First-principles data

Compound & Symmetry & System & Functional & Remark & Result & observed \\
\hline
Nb5WSn2 & P-4m2 & - & DFT-LDA & doubtful: it includes the strain energy of another functional's geometry & ΔH$_{f}$ -0.15 eV/atom & - \\
V$_{3}$S$_{5}$Se & P3m1, #156 & - & DFT-LDA & - & DOS near E$_{F}$ (about ±0.2 eV) 0.846 states/eV per atom; spin polarization near the Fermi level -17.53 %; largest single-site spin moment (m$_{max}$) 0.529 Bohr magnetons & - \\
Sr2CaAg3 & P4/mmm & - & DFT-LDA & - & theoretical energy gap 0.00 eV & - \\
rhombohedral Bi$_{2}$Te$_{3}$ & - & - & rVV10 & - & theoretical energy gap 0.23 eV & band gap 0.13 eV (tetradymite-type, 300 K) \\
Sn$_{2}$Rh$_{3}$IrTi$_{2}$ & C222, #21 & - & r²SCAN & - & average bond length from Ir to its 12 closest atoms 2.809 angstrom & - \\
Tl2ICl & Amm2 & - & DFT-LDA & - & ΔH$_{f}$ -1.10 eV/atom & - \\
ordered Hf$_{3}$Te$_{0.5}$Se$_{1.5}$ & Amm2, #38 & lattice parameters set to Ti$_{6}$TeSe$_{3}$ values & r²SCAN+rVV10 & - & lowest optical phonon frequency at Γ (imaginary shown as negative) 81.13 cm⁻¹ & - \\
CuGdO$_{2}$ & P6$_{3}$/mmc, #194 & biaxial ε$_{∥}$ = -3%, (0001) plane & HSE & - & magnetic moment per atom 1.75 μB/atom & - \\
InZr$_{2}$C & R3m, #160 & - & r²SCAN & - & crystallographic density D$_{x}$ 6.973 g/cc; mean nearest-neighbour distance 2.519 angstrom; length of lattice vector a 3.353 angstrom; lattice parameter c 22.69 angstrom; ⟨d$_{NN}$⟩ (Zr site, 3-fold coordination) 2.300 angstrom & InZr2C (P63/mmc): density 7.1 g/cm³ \\
SrGeN$_{2}$ & I$\bar{4}$2d, #122 & - & DFT-LDA & doubtful: it includes the strain energy of another functional's geometry & ΔH$_{f}$ -0.89 eV/atom & - \\
InAl$_{2}$Y$_{6}$Mg$_{3}$ & Immm, #71 & - & PET-OMat-S (machine-learned potential) & - & B$_{0}$ 52 GPa & - \\
ordered Ga$_{0.625}$In$_{0.375}$N & P3m1, #156 & - & r²SCAN+rVV10 & - & hole eff. mass (directional harmonic avg.) 0.439 m0 & - \\
NaBi2TaO6 & R3 & - & r²SCAN+D3(BJ)-ATM & doubtful: it includes the strain energy of another functional's geometry & ΔH$_{f}$ -2.07 eV/atom & - \\
LaPtZn & P63/mmc & - & HSE & - & lowest optical phonon frequency at Γ (imaginary shown as negative) 60.48 cm⁻¹ & - \\
CuAg & P6$_{3}$/mmc, #194 & - & HSE & - & DOS near E$_{F}$ (about ±0.2 eV) 0.227 states/eV per atom; average v$_{F}$ 9.538 10⁵ m/s & - \\
SnSrN$_{2}$ & I$\bar{4}$2d, #122 & - & r²SCAN & - & mean atomic volume 17.0 Å³ per atom & - \\